- scission of W(CH3)6* into W(CH3)5* and CH3* on Si-terminated WSi2 (112) in its tetragonal form, precovered with 6.4 Cl atoms per nm², supercell area of 1.24 nm²: r²SCAN+rVV10//rev-vdW-DF2 (remark: the same calculation in rev-vdW-DF2 missed its lab check on clean surfaces' barriers; the layer has a lower arrangement that the search missed; the surface itself rearranges; the layer rearranges into a higher form than its reference, and a lower one may exist; may include a further rebuilding of the surface; any barrier to entering the layer is left out; no saddle, as the path falls straight to the products; further bonds break past the saddle; the top lies below the separated reactants or products) barrier along the proposed path, relative to the gas-phase reactant -0.47 eV
- SiH4* dissociation into SiH3* + H* on the Mo(110) surface at an acac coverage of 1.7 nm⁻², 1.75 nm² cell, acac: acetylacetonate: optB88-vdW//rev-vdW-DF2 (remark: the same calculation in rev-vdW-DF2 missed its lab check on clean surfaces' barriers; the search may have missed a lower arrangement of the layer; no saddle, as the path falls straight to the products; the top lies below the separated reactants or products) barrier along the proposed path, relative to the gas-phase reactant -2.13 eV
- H2* dissociation to 2 H* on C2H5/Ru(0001) at a coverage of 5.9 C2H5/nm², supercell area of 1.02 nm²: RPBE//rev-vdW-DF2 (remark: any barrier to entering the layer is left out; no saddle, as the path falls straight to the products) barrier along the proposed path, relative to the gas-phase reactant 0.19 eV
- Si2H6* dissociation to 2 SiH3* on the Si termination of NbSi2(10-12), precovered with 5.2 I per nm², supercell area of 1.53 nm²: rev-vdW-DF2 (remark: this method missed its lab check on clean surfaces' barriers; the layer rearranges into a higher form than its reference, and a lower one may exist; any barrier to entering the layer is left out; no saddle, and the path may rise further) barrier along the proposed path, relative to the gas-phase reactant 1.11 eV